DFT results

r2SCAN+rVV10 gives monoclinic C14H14ClN3O2 [P2_1] a calculated direct band gap of 3.03 eV.

hybrid DFT (HSE06) predicts that orthorhombic MgEuK2Sb2 [Pmc2_1] has a calculated direct band gap of 1.00 eV.